Computed values

CaS in I4/mmm, neutral H interstitial, under -1.5% of biaxial strain in the (001) plane, 32-atom cell, Ca-rich by MACE-MPA-0+D3(BJ) (machine-learned potential) => defect formation energy 1.41 eV
cubic SrTaO3, neutral Ta vacancy, 40-atom supercell, referenced to the pure elements by r²SCAN (remark: doubtful) => defect formation energy -0.08 eV